Task: estimate the PBEsol on r2SCAN+rVV10 geometries result for N in place of O at the 180° domain wall on (21-30) in wurtzite ZnO (an IDB* with a kink every 2½ cells, whose step moves those kinks, charge -1, one defect per 89 Å² of wall) (remark: not checked against measurements; uncorrected for its images' field, which can attract the wall).
Answer: Ea for the wall step through the defect, easier direction 0.425 eV, ΔE‡ of the domain-wall step through the defect, harder direction 0.427 eV, maximum cumulative energy rise as the domain wall passes the defect, easier direction 0.615 eV and overall DW propagation barrier across the defect site (harder direction) 0.633 eV